Computed values

CrMnCsF6 in Imma by DFT (PBE) => E_f -2.7 eV atom⁻¹
BeSm2SrO5 in I4/mcm by DFT (r2SCAN) => D_calc 7.11 g/cm³, energy relative to competing phases -15 meV atom⁻¹
AuLa2NaO4 in C222 by DFT (r2SCAN) => D_calc 6.70 g/cm³, atomization energy per atom 5.51 eV atom⁻¹
LaBa3As3 in R3c by DD-r2SCANH with spin-orbit coupling => calculated electronic band gap 1.5 eV